FeB-type HfSi, strained +1.12% in shear between [010] and [100] | HSE12s | near-Fermi-level density of states (DOS, window half-width ≈ 0.2 eV): 0.178 states/eV per atom | strain-induced change in total energy: 1.068 meV per atom | shear stress σ_s: 1.793 GPa
BaPd in R-3m, rhombohedral | GGA-PBEsol (remark: doubtful) | near-Fermi-level density of states (DOS, window half-width ≈ 0.2 eV): 0.654 states/eV per atom | mean carrier speed at the Fermi energy: 2.263 10⁵ m/s | Drude plasma energy ħω_p averaged over directions: 1.896 eV | Drude plasma energy ħω_p along the c axis: 2.058 eV
Ti2PtSi2 in Immm, orthorhombic | HSE | near-Fermi-level density of states (DOS, window half-width ≈ 0.2 eV): 0.505 states/eV per atom
ordered Sc2P0.5As0.5Bi in P2/m, monoclinic | rVV10 | near-Fermi-level density of states (DOS, window half-width ≈ 0.2 eV): 0.358 states/eV per atom
WTaS2Se2 in P-6m2, hexagonal | rVV10 | near-Fermi-level density of states (DOS, window half-width ≈ 0.2 eV): 0.453 states/eV per atom | polycrystalline shear modulus in the Voigt-Reuss-Hill approximation: 29.07 GPa | VRH Young's modulus: 73.83 GPa | elastic stiffness constant C11: 175.8 GPa | elastic stiffness constant C12: 55.35 GPa | elastic stiffness constant C13: 11.32 GPa
CaPtCuSi2 in I-4m2, tetragonal | optPBE-vdW | near-Fermi-level density of states (DOS, window half-width ≈ 0.2 eV): 0.455 states/eV per atom
Sr2Au in Pnnm, +2.4% biaxial strain in the (010) plane | r²SCAN | near-Fermi-level density of states (DOS, window half-width ≈ 0.2 eV): 0.595 states/eV per atom | strain-induced change in total energy: 4.016 meV per atom | mean biaxial stress (tension positive): 0.565 GPa
V3W2Al in P4/mmm, tetragonal | HISS | near-Fermi-level density of states (DOS, window half-width ≈ 0.2 eV): 0.506 states/eV per atom
CoZnSn2O6 in R3, rhombohedral | GGA-PBEsol | near-Fermi-level density of states (DOS, window half-width ≈ 0.2 eV): 0.289 states/eV per atom | spin polarization near E_F: -97.33 % | highest spin magnetic moment among all atomic sites: 2.526 μB
Zr3SiSe in Cmcm, orthorhombic | LDA | near-Fermi-level density of states (DOS, window half-width ≈ 0.2 eV): 0.608 states/eV per atom
BiPTe in C2/m, monoclinic, external pressure of 1 GPa | HSE06+D3(BJ) (remark: doubtful) | near-Fermi-level density of states (DOS, window half-width ≈ 0.2 eV): 0.359 states/eV per atom
V2AuCu in P4/mmm, tetragonal | GGA-PBEsol | near-Fermi-level density of states (DOS, window half-width ≈ 0.2 eV): 1.088 states/eV per atom | mean carrier speed at the Fermi energy: 3.064 10⁵ m/s | polycrystalline shear modulus in the Voigt-Reuss-Hill approximation: 82.76 GPa | VRH Young's modulus: 218.0 GPa | elastic stiffness constant C11: 342.7 GPa | elastic stiffness constant C12: 122.5 GPa
ZrTi2TaN4 in R3m, rhombohedral | HSE | near-Fermi-level density of states (DOS, window half-width ≈ 0.2 eV): 0.326 states/eV per atom
TaAuZn2 in Fm-3m | WC | near-Fermi-level density of states (DOS, window half-width ≈ 0.2 eV): 0.665 states/eV per atom | mean carrier speed at the Fermi energy: 3.172 10⁵ m/s
Fe3SnAl2 in P4/mmm, tetragonal | HSE03 | near-Fermi-level density of states (DOS, window half-width ≈ 0.2 eV): 0.290 states/eV per atom | spin polarization near E_F: 11.93 % | highest spin magnetic moment among all atomic sites: 2.888 μB
Ir2PtNi in I-4m2, tetragonal, under biaxial strain of +1.5% in the (001) plane | HSE | near-Fermi-level density of states (DOS, window half-width ≈ 0.2 eV): 0.882 states/eV per atom | mean carrier speed at the Fermi energy: 4.367 10⁵ m/s | strain-induced change in total energy: 9.582 meV per atom | mean biaxial stress (tension positive): 7.209 GPa